Q: What does vdW-DF2 give for a (001)-oriented monoclinic Pt5PdCu6 surface [P2/m, no. 10] (film thickness 13.0 Å)?
A: The work function is 5.59 eV.

Task: estimate the rev-vdW-DF2 result for a neutral Ti-on-V antisite in TiVAl2 [I4/mmm] (36-atom cell, from the pure elements) (remark: doubtful: it includes the strain energy of another functional's geometry).
Answer: ΔE_f -0.34 eV

Task: estimate the HSEsol result for a (10-10)-oriented trigonal Li3CeBi2 surface [P-3m1, no. 164] (film thickness 12.1 Å).
Answer: maximum local spin moment 0.998 Bohr magnetons

Task: estimate the DFT-r2SCAN result for a Cd_Zn center (site 1 of 5) in monoclinic Mg3Zn5Se4Te4 [Pm, no. 6] (substituted fraction x = 1/10).
Answer: unit-cell parameter a 10.14 Å, b lattice parameter 4.269 Å, lattice constant c 10.17 Å, mean dopant-site bond length (CN = 4) 2.762 Å and atomic volume change ΔΩ/Ω_0 1.331 %